Calculated properties

crystal	symmetry	theory	calculated band gap [eV]
LaAuZn2Sn	Imm2	optB88-vdW	0.00